| crystal | method | specific interface energy γ_i [J m⁻²] |
|---|---|---|
| Hf5Si3/silicon(100) Schottky contact, with interfacial B | DFT-r2SCAN | 0.92 |
| indium/indium phosphide (100) Schottky contact | DFT-r2SCAN | 0.39 |
| Pt2Ge/gallium nitride (0001) Schottky contact | DFT-r2SCAN | 0.78 |
| ditungsten boride/gallium nitride (0001) Schottky contact | DFT-r2SCAN | 2.39 |
| lanthanum monotelluride/AlGaN2(0001) Schottky contact | DFT-r2SCAN | 0.74 |
| Ni3Si on Si(001), with segregated Ir | DFT-r2SCAN | 0.38 |
| LaPt5/gallium antimonide (110) Schottky contact | DFT-r2SCAN | 0.09 |
| Ni3B on 6H-SiC(0001) | DFT-r2SCAN | 1.33 |